Compound, System, Functional, Remark, Ti 2p3/2 relative binding energy (substrate line set to zero) [eV]
bare anatase TiO2(101), "surface Ti atom (bonded to 5 O, and to O of the adsorbate; 0.9 Å below the adsorbate-free surface's top heavy atom; one of 2 alike) beside intact adsorbed Mo(CO)6, coverage 0.86 per nm²", HSE06 ΔSCF on r²SCAN+rVV10 geometries, "its lab check passed, but had no case like this; less sure, as electrons probably drifted into a level that the hole pulls down; less sure for a transition metal in a compound", -0.17